{"compound": "UKSe3S", "space_group": "P21/m", "method": "r²SCAN+rVV10", "E_form [eV/atom]": -1.19}
{"compound": "Pd2IrMg3Y3", "space_group": "P-62m", "method": "r2SCAN", "E_form [eV/atom]": -0.69}
{"compound": "Pt2MgSc3", "space_group": "Pmc21", "method": "r2SCAN", "E_form [eV/atom]": -0.98}
{"compound": "InIrHo", "space_group": "P-62m", "method": "r2SCAN", "E_form [eV/atom]": -0.83}
{"compound": "URhGa", "space_group": "P-62m", "method": "r2SCAN", "E_form [eV/atom]": -0.69}
{"compound": "C12H12Na2O14Rb2", "space_group": "P-1", "method": "r²SCAN+rVV10", "E_form [eV/atom]": -1.01}
{"compound": "Sr3RaF8", "space_group": "Pm-3m", "method": "r2SCAN", "E_form [eV/atom]": -4.17}
{"compound": "PuHgCuO5", "space_group": "C2/c", "method": "r2SCAN", "E_form [eV/atom]": -1.53}
{"compound": "NaLiY2S4", "space_group": "Imma", "method": "r2SCAN", "E_form [eV/atom]": -2.12}
{"compound": "PaSc2Na3Se6", "space_group": "C2/m", "method": "r2SCAN", "E_form [eV/atom]": -1.72}
{"compound": "FeRaN3", "space_group": "Cmcm", "method": "r2SCAN", "E_form [eV/atom]": -0.47}
{"compound": "InCuPtRh", "space_group": "F-43m", "method": "r2SCAN", "E_form [eV/atom]": -0.34}
{"compound": "InK4O3", "space_group": "P-1", "method": "r2SCAN", "E_form [eV/atom]": -1.39}
{"compound": "Mn5Mg4Te3O18", "space_group": "C2/c", "method": "r²SCAN+U", "E_form [eV/atom]": -2.04}
{"compound": "Ag2RbIBr2", "space_group": "P21/m", "method": "r²SCAN+rVV10", "E_form [eV/atom]": -0.89}
{"compound": "C7H6O4S3", "space_group": "P21/c", "method": "r²SCAN+rVV10", "E_form [eV/atom]": -0.32}
{"compound": "PaInNa2Te4", "space_group": "P2/m", "method": "r²SCAN+rVV10", "E_form [eV/atom]": -0.92}
{"compound": "C17H15BrO2", "space_group": "P21", "method": "r²SCAN+rVV10", "E_form [eV/atom]": -0.10}
{"compound": "In2Cu9Ca", "space_group": "R-3m", "method": "r2SCAN", "E_form [eV/atom]": -0.10}
{"compound": "VCr4Te8", "space_group": "P-3m1", "method": "r²SCAN+rVV10", "E_form [eV/atom]": -0.44}
{"compound": "La2Pd", "space_group": "Pnma", "method": "r2SCAN", "E_form [eV/atom]": -0.56}
{"compound": "Au3O4", "space_group": "P21/c", "method": "r2SCAN", "E_form [eV/atom]": -0.09}
{"compound": "Zn2Pd4Sc3", "space_group": "C2/m", "method": "r2SCAN", "E_form [eV/atom]": -0.77}
{"compound": "KSnS4", "space_group": "P21/c", "method": "r²SCAN+rVV10", "E_form [eV/atom]": -0.70}
{"compound": "SrCa3Te4", "space_group": "Cmmm", "method": "r²SCAN+rVV10", "E_form [eV/atom]": -1.95}
{"compound": "Ru2PrB2", "space_group": "Fddd", "method": "r2SCAN", "E_form [eV/atom]": -0.57}
{"compound": "PdRhNi", "space_group": "Pmm2", "method": "r2SCAN", "E_form [eV/atom]": 0.05}
{"compound": "MgGa8Al2", "space_group": "Cmmm", "method": "r2SCAN", "E_form [eV/atom]": 0.09}
{"compound": "quaternary Heusler AlCoFeV", "space_group": "F-43m", "method": "r2SCAN", "E_form [eV/atom]": -0.34}
{"compound": "PdSr2O4", "space_group": "I4/mmm", "method": "r2SCAN", "E_form [eV/atom]": -2.01}
{"compound": "Ag7Cu2", "space_group": "I4/mmm", "method": "r2SCAN", "E_form [eV/atom]": 0.06}
{"compound": "In2Zn2Mg2Ca", "space_group": "R-3m", "method": "r2SCAN", "E_form [eV/atom]": -0.25}